{"compound": "Ni₂AsPO₈", "space_group": "Imm2", "method": "hybrid DFT (HSE06)", "remark": "doubtful: it includes the strain energy of another functional's geometry", "energy of mixing ΔE_mix (reference states: NiAsO₄ and NiPO₄, both in space group I41md) [meV/atom]": 6.543}